First-principles data

With HSE06+D3, we obtain for CdSnSe2 in R3m (remark: doubtful: two programs disagree under rev-vdW-DF2) a lattice parameter a of 4.186 angstrom and a c of 24.34 angstrom.
With r²SCAN+rVV10, we obtain for Pd4RhCa5 in P4/mmm a DOS within ~0.2 eV of E_F of 0.354 states/eV per atom.
With hybrid DFT (HSE06), we obtain for a Sn atom occupying a Ga lattice site (SnGa) in TlSe-type GaInSe2 (substitution level 1/8) a DOS within ~0.4 eV of E_F of 0.051 states/eV per atom.
Calculations on CoBa2N2 in C2/m with DFT-PBEsol yield a polycrystalline P-wave velocity of 3.364 km/s, a polycrystalline shear wave velocity of 1.787 km/s and a Debye temperature (elastic) of 221.2 K.
With DFT-PBEsol, we obtain for a P atom occupying a B lattice site (PB) in AlB2-type tantalum diboride in P6/mmm (substitution level 1/16) a DOS within ~0.4 eV of E_F of 0.355 states/eV per atom.
Calculations on GaNa3I4 in I4/mmm with rVV10 yield a calculated maximum bandgap in the neighbourhood of the Fermi energy of 2.091 eV and a calculated HOMO-LUMO gap of 2.091 eV.
With DFT (LDA), we obtain for the (001) surface of SnGeO4 in C2/m (d_slab = 14.8 Å) (remark: doubtful: it includes the strain energy of another functional's geometry) a surface energy σ of 0.74 J/m^2.
With DFT-PBEsol, we obtain for a neutral La vacancy (9-fold site) in La8Ge5Te in I-4 (28-atom cell, from the pure elements) a defect formation energy of 2.33 eV.
Calculations on V6CrFe in P4/mmm with DFT-PBEsol yield a reflectivity at 589 nm of 63.96 %, a refractive index n (λ = 589 nm) of 3.530, a 589 nm extinction coefficient of 4.319, a refractive index n (λ = 193 nm) of 0.697 and a 193 nm extinction coefficient of 2.359.
Calculations on a neutral Sr-site vacancy (VSr) (site 2 of 3) in Fe4CaSr3O12 in P4/mmm (40-atom supercell, referenced to the pure elements) with DFT-PBEsol yield a defect formation energy of 8.06 eV.
With PBEsol+DMFT, we obtain for the (101) surface of Bi4Ni in P4/nbm (d_slab = 9.0 Å) a calculated VBM–CBM gap of 0.00 eV.
With DFT (r2SCAN), we obtain for a neutral H interstitial in Ti4TaC4 in I4/m (36-atom cell) a DOS within ~0.4 eV of E_F of 0.354 states/eV per atom.
With r²SCAN+D3(BJ)-ATM, we obtain for the (010) surface of SrLaCuTe3 in P21/m (6.6 Å film) a VBM depth below vacuum of 4.35 eV.
Calculations on In2BaTe4 in P4/nbm with PET-OMat-S (machine-learned potential) yield a G_Hill of 9.90 GPa, a VRH Young's modulus of 25.17 GPa, an elastic tensor component C11 of 28.27 GPa, an elastic tensor component C12 of 12.78 GPa, an elastic tensor component C13 of 10.21 GPa and an elastic tensor component C33 of 43.64 GPa.
With DFT (r2SCAN), we obtain for LaLu5N6 in C2/m an average distance from Lu to its 6 nearest neighbors of 2.403 angstrom.
With r²SCAN-L, we obtain for a neutral Si-site vacancy (VSi) in AuNb4SiC2 in P-6m2 (32-atom supercell, referenced to the pure elements) (remark: doubtful: it includes the strain energy of another functional's geometry) a defect formation energy of 1.55 eV.
With hybrid DFT (HSE06), we obtain for Ba2SrMg in P4/mmm (remark: doubtful: it includes the strain energy of another functional's geometry) a formation energy per atom of -0.04 eV atom⁻¹.
With HISS, we obtain for a Se atom occupying a Cl lattice site (SeCl) (next to 2 Cd and 2 Sr) in CdPbSrO2Cl2 in Cm (substitution level 1/8) a calculated maximum bandgap in the neighbourhood of the Fermi energy of 2.732 eV, a calculated HOMO-LUMO gap of 1.336 eV, a net μ_spin per cell of 1 Bohr magnetons and a maximum atom-resolved spin moment of 0.526 Bohr magnetons.
Calculations on the (11-20) surface of Bi2HgRb2Cs2 in R-3m (d_slab = 12.7 Å) with hybrid DFT (HSE06) yield an EA of 2.10 eV.
Calculations on Al7P3As4 in Cm with MACE-MPA-0 (machine-learned potential) yield a G_Hill of 38.83 GPa, a VRH Young's modulus of 101.8 GPa, a Poisson's ratio (Hill) of 0.311 and an empirically estimated Vickers hardness of 5.864 GPa.
With DFT-PBEsol, we obtain for the (11-20) surface of V3HfC4 in R-3m (d_slab = 4.5 Å) a calculated VBM–CBM gap of 0.00 eV.
Calculations on the (001) surface of VTiO4 in P2_1/m (d_slab = 17.9 Å) with hybrid DFT (HSE06) yield a surface energy σ of 0.82 J/m^2.
With DFT-PBEsol, we obtain for silver zinc tin sulfide in I-42m a V/N of 22.2 Å^3/atom.
Calculations on Mg8Ca in I4/mmm with optPBE-vdW yield a DOS within ~0.4 eV of E_F of 0.495 states/eV per atom.